Simulation summary

formula; symmetry; method; result
AgCa5In4; P4/mmm; DFT-r2SCAN; "dip position in the reflection spectrum 500 nm; reflectivity at the dip wavelength 51 %"
AuCuO4Zn; Imma; r²SCAN+U; "minimum Cu–O interatomic distance 1.84 Å; minimum Zn–O interatomic distance 1.94 Å; minimum Au–O interatomic distance 1.99 Å"
As4Ni3PdTi2Zr; Pm; DFT-r2SCAN; DOS at the Fermi level 0.18 per eV per atom
Br2Cl2Cs2Cu; Cmce; r²SCAN+U+rVV10; "principal component of the electric field gradient at the chlorine site 14.7 ×10²¹ V/m²; η of the EFG at Cl 0.23; absolute value of eQV_zz/h at the chlorine nucleus 29.1 MHz; highest Cl NQR frequency 14.7 MHz"
Mn2NiZn9; P-1; DFT-r2SCAN; "Bader volume averaged over Mn sites 12.7 Å^3; Bader volume averaged over Ni sites 13.6 Å^3; Bader volume averaged over Zn sites 13.8 Å^3"
CaNi5; Imma; DFT-r2SCAN; "Bader volume averaged over Ca sites 12.2 Å^3; Bader volume averaged over Ni sites 13.6 Å^3"
InS5Sr2Ti; Cmc2_1; DFT-r2SCAN; "conduction-band density-of-states effective mass 14 mₑ; effective density of states in the conduction band at room temperature 1.3e+21 cm⁻³; E(next same-spin CB) − E(lowest CB) 0.18 eV; effective mass of holes 9.4 mₑ; hole DOS mass mdh 13 mₑ; hole effective density of states (Nv) at room temperature 1.2e+21 cm⁻³"
Ta3Mo2Au; P4/mmm; DFT-r2SCAN; "plasma frequency 4.54 eV; root-mean-square Fermi velocity 3.74 ×10⁵ m/s; ρ0λ product 10.1 ×10⁻¹⁶ Ω m²; minimum plasma energy ħω_p 4.35 eV; max. plasma freq. 4.88 eV; figure of merit ρλ along the optimal transport axis 9.95 ×10⁻¹⁶ Ω m²"
Mg(BF4)2; C2/m; r²SCAN+rVV10; "dE_g/dP 155 meV/GPa; calculated slope of Eg versus the natural logarithm of volume -2.92 eV; calculated dE_g^dir/d ln V -2.73 eV; bulk modulus B 18.9 GPa"
AsLaPt3; I4mm; DFT-r2SCAN; ρλ along the worst axis 18.2 ×10⁻¹⁶ Ω m²
AlInSe2; Cm; r²SCAN+rVV10; "hole effective mass at 5 degrees from the direction perpendicular to the bc plane 0.41 mₑ; mh* (∥ b) 0.58 mₑ; mh* (5° from c) 0.79 mₑ"
MnIr6Al5; Cmmm; DFT-r2SCAN; Mn local moment 3.87 Bohr magnetons